{"formula": "gaseous Zr(allyl)Cl3", "case": "name: (allyl)trichlorozirconium", "xc": "B2GP-PLYP-D3(BJ)//ωB97X-D3(BJ)", "remark": "not checked against measurements", "ionisation energy (vertical) [eV]": 9.10, "adiabatic ionisation energy [eV]": 8.46, "vertical electron affinity EA_v [eV]": 0.93, "AEA [eV]": 1.56, "vertical detachment energy of the anion [eV]": 2.01}